Compound  Symmetry  System  Theory  Remark  Result
α-cristobalite SiO$_{2}$(101) slab with single (Q3) silanols at a coverage of 4.9 nm⁻²  -  surface O atom (bonded to H and Si, and to Zn of the adsorbate; 0.1 Å below the adsorbate-free surface's top heavy atom) beside the adsorbed product of the step Zn-O-H* + Hf(NMe2)4 → Zn-O-Hf(NMe2)3* + HNMe2 (earlier: ZnMe2 binds at O-H and loses Me as CH4, then H2O replaces the grafted group's Me with OH, releasing CH4), at a coverage of 0.61/nm²  r²SCAN on r²SCAN+rVV10 geometries  the product may have lower forms  Bader charge of O (ground state) -1.48 e; Bader charge of O (with the core hole, counting its charge) -1.04 e
hydroxylated alpha-phase Al$_{2}$O$_{3}$ (0001) with 15.3 × 10¹⁴ bridging OH groups per cm²  -  surface O atom (bonded to H and Al, and to P of the adsorbate; donating 2 H bonds to O; 0.5 Å above the adsorbate-free surface's top heavy atom) beside intact adsorbed PF5, at a coverage of 0.73/nm²  r²SCAN on r²SCAN+rVV10 geometries  at best metastable, as a reacted form is lower; a bond of the surface opens  Bader charge of O (ground state) -1.47 e; Bader charge of O (with the core hole, counting its charge) -0.94 e
hydroxylated monoclinic HfO2(-111), with 2.3 terminal OH and 2.3 bridging OH per nm²  -  surface O atom (bonded to 2 Hf, and to C of the adsorbate; 0.6 Å below the adsorbate-free surface's top heavy atom) beside intact adsorbed CoCp(CO)2, coverage 0.76 per nm²  r²SCAN on r²SCAN+rVV10 geometries  a bond of the surface opens; less sure, as electrons probably drifted into a level that the hole pulls down  Bader charge of O (with the core hole, counting its charge) -0.78 e
monoclinic ZrO$_{2}$  P2$_{1}$/c, #14  F–vacancy complex (F$_\text{O}$–V$_\text{Zr}$), q = -3, 3-fold coordinated O site, host O–Zr bond lengths 2.05–2.16 Å  r2SCAN meta-GGA  -  Bader charge of O (one atom 2.4 Å from the defect's centre, the lower in value of 2 sorts there) -1.29 e; Bader charge of O (mean over 2 atoms 2.4 Å from the defect's centre, the higher in value of 2 sorts there) -1.21 e; Bader charge of Zr (one atom 2.7 Å from the defect's centre) 2.66 e; Bader charge of O (one atom 2.9 Å from the defect's centre) -1.30 e; Bader charge of O (one atom 3.0 Å from the defect's centre) -1.27 e; Bader charge of Zr (one atom 3.0 Å from the defect's centre) 2.66 e